DFT results

Q: What does r²SCAN+rVV10 give for polar orthorhombic (Pca21) ZrO2 with Be on 3.12% of the cation sites and compensating vacancies on 1.56% of the O sites (clamped to the polar phase's (001) plane at +2% biaxial strain, in its own lowest orientation, one quasi-random Zr31BeO63 cell)?
A: The V per cation is 34.85 Å³ and the in-plane film stress, averaged over the two in-plane directions (tensile > 0) is 6.6 GPa.

Task: estimate the transition-state theory with Eckart tunneling on ωB97M-V//ωB97X-D3(BJ) result for the gas-phase oxidative addition Rh(C2H4)2(acac) + Si2H6 → Rh(C2H4)2(SiH3)2(acac) (acac: acetylacetonate) (remark: this method missed its lab check on rates; may be far slower at low pressure).
Answer: log₁₀ of the second-order rate constant (cm³ molecule⁻¹ s⁻¹) in the infinite-pressure limit at 100 °C -22.7, log₁₀ of the second-order rate constant (cm³ molecule⁻¹ s⁻¹) in the infinite-pressure limit at 200 °C -21.0, log₁₀ of the second-order rate constant (cm³ molecule⁻¹ s⁻¹) in the infinite-pressure limit at 300 °C -19.9 and log₁₀ of the second-order rate constant (cm³ molecule⁻¹ s⁻¹) in the infinite-pressure limit at 400 °C -19.1

Q: What does r²SCAN+rVV10 + harmonic transition-state theory on rescaled r²SCAN geometries and vibrations give for diffusion of interstitial iodine in TaC (Fm-3m, No. 225) (in its equilibrium configuration I kicks out a host C atom and occupies its site) (remark: not checked against measurements; the small cell strains the interstitial, raising its energy; the small cell strains the saddle, raising its energy; a lower path may have been missed; most of the impurity would be trapped at vacancies, so a measured diffusivity would be lower)?
A: The log10 of the diffusion coefficient in m²/s at 100 °C is -79.2, the log10 of the diffusion coefficient in m²/s at 400 °C is -47.0, the log10 of the diffusion coefficient in m²/s at 800 °C is -32.1, the Arrhenius activation energy E_a of diffusion at 400 °C is 5.34 eV and the log10 of the diffusion pre-exponential factor D_0 (m²/s) at 400 °C is -7.0.

Task: estimate the HISS result for a near-interface O vacancy complexed with 2 H atoms at Si4O5N2/Si(001) (depth in a-Si4O5N2 = 4.7 Å, relative to interface 1) (remark: one site in one model; the defect moves or rebonds away from this site; its rebonding leaves an atom further out short of a bond; its depth differs with its charge; not checked against measurements).
Answer: ΔE_pass (molecular H2 reference, E_F at Si midgap, negative if exothermic) -3.00 eV

Q: What does ωB97M-V/SMD//B3LYP-D4 give for acid hydrolysis of the Si–N bond in the silicon nitride cluster model SiF3-N(SiH3)2 by H3O⁺ in aqueous solution (4 added explicit waters, c(etchant) = 1 mol/L, along the associative path) (remark: this method missed its lab check; probably too high, as the hydronium must stay beside the bond)?
A: The E_el(product complex) − E_el(separated reactants) is -81.6 kJ/mol.

Task: estimate the HSE06 result for chlorine incorporated in place of oxygen in an amorphous In-Zn-O network (In-to-Zn ratio of 2 to 1) (O site, host d(O–In) = 2.05, 2.10, 2.20, 2.34 Å, E_F = E_CBM, μ = ½E(Cl2) and ½E(O2)) (remark: a learned potential made the glass; not checked against measurements; one site in one model).
Answer: formation energy at charge +1 0.89 eV

Task: estimate the r²SCAN result for a Zn atom (bonded to 4 O; 4.00 Å from the defect) at interstitial H (charge -1; as H on metal; nearest metals Zn at 1.6 Å, Zn at 1.7 Å, Zn at 2.7 Å, Zn at 2.9 Å and Zn at 3.0 Å) in amorphous gallium zinc oxide with an atomic Ga:Zn ratio of 1:5 (remark: not checked against measurements; a learned potential made the glass; usually not the lowest form at this charge; includes a lasting rearrangement of the glass; without the cell's charged background, about 0.2 eV higher per unit of positive charge; with the core hole its sign may differ).
Answer: initial-state Zn 1s core-level shift (CLS) from the mean Zn binding energy in the defect-free film -0.63 eV and initial-state ΔBE(Zn 1s) vs. the same atom without the defect -0.45 eV

Q: What does r²SCAN+rVV10//rev-vdW-DF2 give for gaseous AlC8H22N3 in the saturated vapor over solid Al2(NHtBu)2(NMe2)4 (molecular crystal, space group P21/c, 2 formula units per primitive cell) (remark: the same calculation in rev-vdW-DF2 missed its lab check on differences between like compounds; melting and decomposition are ignored)?
A: The mole fraction in the saturated vapor at a total pressure of 1 Torr is 4.9e-07.

Q: What does HSE06 + transition-state theory with r²SCAN prefactors give for an O vacancy in amorphous In-Zn oxide (In:Zn = 1:1) (162-atom sample no. 4) (remark: a learned potential made the glass; not checked against measurements)?
A: The Arrhenius pre-exponential of the diffusivity as log10(D_0 in cm²/s), q = +2, T = 100–400 °C is -1.8.

Q: What does HSE06 give for the hafnium–germanium complex (Hf_Al–Ge_Al) in sapphire (Al2O3) (lowest-energy configuration for each charge state) (remark: not checked against measurements)?
A: The change in defect formation energy at -1.5% volumetric strain under hydrostatic deformation, charge state 0 is 484 meV, the change in defect formation energy at +1.5% volumetric strain under hydrostatic deformation, charge state 0 is -471 meV, the ΔE_form (-2% biaxial strain, (001) plane, q = 0) is 1128 meV, the ΔE_form (+2% biaxial strain, (001) plane, q = 0) is -1076 meV, the formation energy relative to the unstrained crystal at -1% strain under [100] uniaxial stress, defect charge 0 is 194 meV and the formation energy relative to the unstrained crystal at +1% strain under [100] uniaxial stress, defect charge 0 is -192 meV.

Q: What does r²SCAN+rVV10 give for the band of the umbrella of CH3 bonded to C (one mode per cell) at the reacting site after the step Pt(MeCp)Me3 → Pt(MeCp)Me2* + Me* on Ru(0001) + 1/4 ML O (hcp hollows, 2×2) (lateral cell size 1.0 nm²) (remark: the product may have lower forms)?
A: The share of the assigned vibration in the band is 79 %.

Q: What does r²SCAN+rVV10 give for the band of the Si-N stretch of NH2 bonded to Si (mixed with the motion of the slab's own bonds; 5 modes per cell) at the reacting site before the step Ru(dmbd)(CO)3 → Ru(dmbd)(CO)2* + CO (dmbd = 2,3-dimethylbutadiene) on β-Si3N4(0001) with 6.0 NH2/nm² and 6.0 NH/nm² (lateral cell size 1.5 nm²) (remark: not checked against measurements)?
A: The I_IR per cell (E ⊥ surface) is 110 km/mol.